Calculated properties

According to transition-state theory with Eckart tunneling on CCSD(T)//ωB97X-D3(BJ), the gas-phase ligand exchange SiH3N(CH3)2 + TiCl4 → SiH2ClN(CH3)2 + TiHCl3 (remark: not checked against measurements; its basis overbinds saddles with such heavy atoms, so the barrier is probably too low) has a log10 k_HPL at 100 °C (k in cm³/molecule/s) of -23.1, a log10 k_HPL at 200 °C (k in cm³/molecule/s) of -21.6, a log10 k_HPL at 300 °C (k in cm³/molecule/s) of -20.6 and a log10 k_HPL at 400 °C (k in cm³/molecule/s) of -19.9.
At the transition-state theory with Eckart tunneling on PW6B95-D3(BJ)//ωB97X-D3(BJ) level, the oxidative addition reaction W(CO)5 + H2S → WH(SH)(CO)5 in the gas phase (remark: the same calculation in ωB97M-V missed its lab check on rates; overstated, as the saddle lies below the reactants; may be far slower at low pressure) shows a log10 k_HPL at 100 °C (k in cm³/molecule/s) of -10.8, a log10 k_HPL at 200 °C (k in cm³/molecule/s) of -11.2, a log10 k_HPL at 300 °C (k in cm³/molecule/s) of -11.5 and a log10 k_HPL at 400 °C (k in cm³/molecule/s) of -11.6.
At the transition-state theory with Eckart tunneling on PW6B95-D3(BJ)//ωB97X-D3(BJ) level, the protonolysis reaction Al(CH3)3(g) + CH3SH(g) → Al(CH3S)(CH3)2(g) + CH4(g) (remark: the same calculation in ωB97M-V missed its lab check on rates) shows a log10 k_HPL at 100 °C (k in cm³/molecule/s) of -16.0, a log10 k_HPL at 200 °C (k in cm³/molecule/s) of -15.6, a log10 k_HPL at 300 °C (k in cm³/molecule/s) of -15.3 and a log10 k_HPL at 400 °C (k in cm³/molecule/s) of -15.0.
At the transition-state theory with Eckart tunneling on CCSD(T)//ωB97X-D3(BJ) level, the protonolysis reaction GaF3(g) + PH3(g) → Ga(PH2)F2(g) + HF(g) (remark: the same calculation in ωB97M-V missed its lab check on rates; its basis overbinds saddles with such heavy atoms, so the barrier is probably too low) shows a log10 k_HPL at 100 °C (k in cm³/molecule/s) of -19.4, a log10 k_HPL at 200 °C (k in cm³/molecule/s) of -18.1, a log10 k_HPL at 300 °C (k in cm³/molecule/s) of -17.2 and a log10 k_HPL at 400 °C (k in cm³/molecule/s) of -16.5.
At the transition-state theory with Eckart tunneling on ωB97M-V//ωB97X-D3(BJ) level, the oxidative addition reaction Pt(CH2CHCH2)2 + CH3OH → PtH(CH2CHCH2)2(CH3O) in the gas phase (remark: this method missed its lab check on rates; may be far slower at low pressure) shows a log10 k_HPL at 100 °C (k in cm³/molecule/s) of -40.8, a log10 k_HPL at 200 °C (k in cm³/molecule/s) of -35.1, a log10 k_HPL at 300 °C (k in cm³/molecule/s) of -31.3 and a log10 k_HPL at 400 °C (k in cm³/molecule/s) of -28.6.
At the transition-state theory with Eckart tunneling on PBE0-D3(BJ)//ωB97X-D3(BJ) level, the bimolecular gas-phase abstraction step F + In(CH3)3 → In(CH2)(CH3)2 + HF (remark: in ωB97M-V at 300 °C it's limited by collisions, so only an upper bound; overstated, as the saddle lies below the reactants; the pair may be trapped as a complex) shows a log10 k_HPL at 100 °C (k in cm³/molecule/s) of -9.3, a log10 k_HPL at 200 °C (k in cm³/molecule/s) of -9.2, a log10 k_HPL at 300 °C (k in cm³/molecule/s) of -9.2 and a log10 k_HPL at 400 °C (k in cm³/molecule/s) of -9.1.
At the transition-state theory with Eckart tunneling on r2SCAN-D4//ωB97X-D3(BJ) level, the gas-phase insertion Si(CH3)4 + GeH2 → CH3GeH2Si(CH3)2CH3 (remark: the same calculation in ωB97M-V missed its lab check on rates; may be far slower at low pressure) shows a log10 k_HPL at 100 °C (k in cm³/molecule/s) of -20.6, a log10 k_HPL at 200 °C (k in cm³/molecule/s) of -19.2, a log10 k_HPL at 300 °C (k in cm³/molecule/s) of -18.2 and a log10 k_HPL at 400 °C (k in cm³/molecule/s) of -17.5.
At the transition-state theory with Eckart tunneling on PW6B95-D3(BJ)//ωB97X-D3(BJ) level, the gas-phase oxidative addition IrCp + NH3 → IrH(NH2)Cp (remark: the same calculation in ωB97M-V missed its lab check on rates; in ωB97M-V at 300 °C it's limited by collisions, so only an upper bound; needs a change of spin, so may be far slower; overstated, as the saddle lies below the reactants; may be far slower at low pressure; strong spin-orbit coupling is left out) shows a triplet-channel log₁₀[k∞(100 °C)/(cm³ molecule⁻¹ s⁻¹)] of -9.3, a triplet-channel log₁₀[k∞(200 °C)/(cm³ molecule⁻¹ s⁻¹)] of -9.2, a triplet-channel log₁₀[k∞(300 °C)/(cm³ molecule⁻¹ s⁻¹)] of -9.2 and a triplet-channel log₁₀[k∞(400 °C)/(cm³ molecule⁻¹ s⁻¹)] of -9.2.